With r2SCAN, we obtain for the 119Sn Mössbauer spectrum of Ba12Au6Sn in Im-3 a tin isomer shift referenced to SnO2 or CaSnO3 of 1.94 mm/s, a Sn Mössbauer ΔE_Q of 0.04 mm/s, a zz component of the Sn electric-field-gradient tensor in its principal axis system of -0.45 ×10²¹ V/m² and an EFG asymmetry (Sn) of 0.34.
Calculations on the 119Sn Mössbauer parameters of La5SnGe2 in I4/mcm, No. 140 with r2SCAN yield a tin isomer shift referenced to SnO2 or CaSnO3 of 1.81 mm/s, a Sn Mössbauer ΔE_Q of 0.10 mm/s, a zz component of the Sn electric-field-gradient tensor in its principal axis system of -1.16 ×10²¹ V/m² and an EFG asymmetry (Sn) of 0.00.
Calculations on the 119Sn Mössbauer parameters of Ba4In3Sn in Pmm2, No. 25 with r2SCAN yield a tin isomer shift referenced to SnO2 or CaSnO3 of 1.98 mm/s, a Sn Mössbauer ΔE_Q of 0.99 mm/s, a zz component of the Sn electric-field-gradient tensor in its principal axis system of -10.6 ×10²¹ V/m² and an EFG asymmetry (Sn) of 0.90.
With r2SCAN, we obtain for the 119Sn Mössbauer spectrum of Sr5Au2Sn in I4/mcm a tin isomer shift referenced to SnO2 or CaSnO3 of 1.89 mm/s and a Sn Mössbauer ΔE_Q of -0.03 mm/s.